Simulation summary

Compound	Symmetry	Case	Functional	Volume [Å^3/atom]
InSnBi	F-43m	-	SOGGA	32.1
RhPdZnAl	P4mm	under an applied pressure of 3 GPa	DFT-PBEsol	13.2